Simulation summary

Calculations on Si4O7S2 (C2/c) with r²SCAN yield a magnetic moment per atom of 0.00 μ_B/atom.

With r²SCAN, we obtain for a (0001)-oriented surface of Au5Ti4C3 (P-3m1) an E_surf of 0.97 J/m^2.

With r²SCAN, we obtain for Nb2AuN (Cmcm) a magnetic moment per atom of 0.00 μ_B/atom.

Calculations on PbLu15W7TcO48 (P1) with r2SCANh (remark: the magnetic order is undecided) yield a highest magnetic moment on any atom of 0.98 μ_B and a magnetisation μ_0M of 0.03 T.

With HSE, we obtain for Ag2CdSnTe3S (Cm) a computed smallest direct band-gap energy E_g,dir of 0.66 eV.

Calculations on a (001)-oriented surface of BiAl2Ti4 (P4/nmm) with r²SCAN yield an E_surf of 0.60 J/m^2.

As measured, Si (Fd-3m) has a smallest direct gap of 3.4 eV (300 K). Calculations on 9R-Si (R-3m) with HSE yield a computed smallest direct band-gap energy E_g,dir of 2.05 eV.

Calculations on Cu2BeSiTe4 (I-42m) with r²SCAN yield a magnetic moment per atom of 0.00 μ_B/atom.

With r²SCAN, we obtain for a (120)-oriented surface of InAgGeS4 (Pna21) (remark: perhaps lowered by a distortion) an E_surf of 0.36 J/m^2.

With r²SCAN, we obtain for Cu3Y2La4P3O6 (Cmc21) a bulk modulus K of 117 GPa.

In experiments on VSi2 (P6422), the shear modulus is 142 GPa and the Young's modulus is 331 GPa. Calculations on C40 VSi2 (P6422) with GGA-PBEsol yield an elastic shear modulus of 156 GPa and a Young modulus of 367 GPa.

Calculations on Al2PbS3 (P-3m1) with r²SCAN yield a formation energy of -0.99 eV per atom.

Calculations on SrReO4 (P21/c) with r²SCAN yield an elastic shear modulus of 35 GPa and a Young modulus of 87 GPa.

With r²SCAN, we obtain for Ti2PSe2 (P63mc) an atomic volume of 19.9 Å³/atom.

Calculations on CdHg2TeSe2 (Cmc21) with HSE yield a computed smallest direct band-gap energy E_g,dir of 0.45 eV and a computed E_g^SOC of 0.28 eV.

Calculations on ordered Sn0.5Ge0.5Te (Pmc21) with r2SCAN+rVV10 yield a volumetric mass density of 6.13 g/cm3, a ΔE vs. competing phases of 44 meV atom⁻¹ and a cohesive energy of 3.27 eV per atom.

With r²SCAN, we obtain for a (132)-oriented surface of AlRu6Ti3Ge2 (Immm) a workfunction of 4.40 eV.

Calculations on HfTeO5 (P-1) with an optimally tuned hybrid (PBE-based, with a spin-orbit correction) yield a computed lowest direct band gap minus fundamental band gap from the optimally tuned hybrid of 0.08 eV.

Calculations on the (2-1-14) surface of Ni6V2O9 (P-31c) with r²SCAN yield an IP of 3.63 eV.

Calculations on a (010)-oriented surface of LiSbO2 (C2/c) with r2SCAN+rVV10 yield an electron affinity E_ea calculated with a semilocal XC functional of 3.04 eV and an ionisation energy I at the semilocal level of 5.22 eV.

Calculations on Zn2HgSiS5 (P1) with HSE yield a computed band gap of 3.10 eV.

Calculations on a neutral vacancy on the Cu sublattice in Al7Cu17Sc6 (Fm-3m) with r²SCAN yield a change in total supercell magnetisation on introducing a vacancy of 0.00 μ_B.

With r2SCAN+U, we obtain for Mo3Ni2Cu2O12 (C2/c) a volumetric mass density of 4.73 g/cm3.

With r2SCAN+rVV10, we obtain for Sr4YBi2AlO12 (P-1) an elastic shear modulus of 73 GPa and a Young modulus of 186 GPa.